{"compound": "O6 Sc1 Y3", "space_group": "No. 146", "method": "SevenNet-l3i5 (machine-learned potential)", "E_form [eV atom⁻¹]": -3.50}
{"compound": "Se5 Te3 Ti3 Zr1", "space_group": "No. 156", "method": "rev-vdW-DF2", "E_form [eV atom⁻¹]": -1.03}
{"compound": "Ge1 La1 Pt1", "space_group": "No. 109", "method": "TPSS", "remark": "doubtful: it includes the strain energy of another functional's geometry", "E_form [eV atom⁻¹]": -1.07}
{"compound": "Ti2 V1", "space_group": "No. 187", "method": "r2SCAN", "remark": "doubtful: it includes the strain energy of another functional's geometry", "E_form [eV atom⁻¹]": 0.10}
{"compound": "Hg3Zn", "space_group": "Pm-3m", "method": "PBE", "remark": "doubtful: it includes the strain energy of another functional's geometry", "E_form [eV atom⁻¹]": 0.15}
{"compound": "Ag4 Be1 O6", "space_group": "No. 166", "method": "SevenNet-l3i5 (machine-learned potential)", "E_form [eV atom⁻¹]": -0.28}
{"compound": "LiPd2Sn", "space_group": "Fm-3m", "method": "rev-vdW-DF2", "E_form [eV atom⁻¹]": -0.53}
{"compound": "Mo1 N2 Ti1", "space_group": "No. 187", "system": "P-6m2-type order, 6% pairs of dissimilar atoms", "method": "PET-MAD-S 1.6 (machine-learned potential)", "E_form [eV atom⁻¹]": -1.14}
{"compound": "CuAu-ordered GaAlN2", "space_group": "P-4m2", "method": "PBEsol", "E_form [eV atom⁻¹]": -1.06}
{"compound": "W4Se5Te3", "space_group": "P3m1", "method": "PBE+D3(BJ)", "E_form [eV atom⁻¹]": -0.35}
{"compound": "Bi4 Ca3 In2", "space_group": "No. 58", "method": "PBEsol", "E_form [eV atom⁻¹]": -0.54}
{"compound": "normal spinel MgGa2O4", "method": "WC", "remark": "doubtful: it includes the strain energy of another functional's geometry", "E_form [eV atom⁻¹]": -2.24}